r2SCAN predicts that Cd$_{3}$Te$_{2}$S (P3m1) has a c-axis κ$_{lat}$ at 300 K from first-principles Boltzmann transport (r²SCAN) of 3.52 W/mK.

r2SCAN gives ScAlO$_{3}$ (R-3) (temperature: 300) a c-axis κ$_{lat}$ at 300 K from first-principles Boltzmann transport (r²SCAN) of 15.26 W/mK.

r2SCAN gives Sc$_{2}$MoO$_{6}$ (P321) (temperature: 300) a c-axis κ$_{lat}$ at 300 K from first-principles Boltzmann transport (r²SCAN) of 3.36 W/mK.

r2SCAN+rVV10 gives ZnTe (F-43m) (temperature: 300) a c-axis κ$_{lat}$ at 300 K from first-principles Boltzmann transport (r²SCAN) of 20.55 W/mK. Measurements on it find a thermal conductivity of 0.18 W/(cm K) (300 K, lattice part).

r2SCAN+rVV10 predicts that BiCuTe2 (P3m1) (temperature: 300) has a c-axis κ$_{lat}$ at 300 K from first-principles Boltzmann transport (r²SCAN) of 1.22 W/mK.

r2SCAN gives Cu$_{2}$HgGeTeS$_{3}$ (Cm) (temperature: 300) a c-axis κ$_{lat}$ at 300 K from first-principles Boltzmann transport (r²SCAN) of 1.11 W/mK.

r2SCAN+rVV10 gives MgHg2Te3 (Imm2) (temperature: 300) a c-axis κ$_{lat}$ at 300 K from first-principles Boltzmann transport (r²SCAN) of 0.65 W/mK.

r2SCAN predicts that InGa3O6 (R3) (temperature: 300) has a c-axis κ$_{lat}$ at 300 K from first-principles Boltzmann transport (r²SCAN) of 9.64 W/mK.